First-principles data

spinel manganese ferrite, start: r²SCAN+U / spin-polarised G₀W₀@r2SCAN+U (with PBEsol+U's spin-orbit coupling added) / E_g (G0W0+SOC, starting from r2SCAN+U) 1.74 eV / exchange splitting of the conduction band minimum from G0W0 on top of r2SCAN+U including spin-orbit coupling 2.14 eV / energy of the lowest empty d state above the CBM (G0W0 on r2SCAN+U, with SOC) 0.00 eV